DFT results

According to PET-OMat-S (machine-learned potential), beta-MoZnO4 (-4.5% (100) biaxial strain, out-of-plane dimension fixed) has an energy relative to the unstrained structure of 49.69 meV/atom and an average in-plane stress (tensile positive) of -17.43 GPa.